DFT results

Calculations on gaseous SiMe2(nBu) (name: butyldimethylsilicon) with ωB97M-V//ωB97X-D3(BJ) yield a Si 3p weight in the hole orbital created by vertical ionization of 64 %, a H 1s weight in the hole orbital created by vertical ionization of 11 %, a Si 3s weight in the hole orbital created by vertical ionization of 11 %, a C 2p weight in the hole orbital created by vertical ionization of 9 % and an RMS radius of the orbital vacated by vertical ionization of 1.8 Å.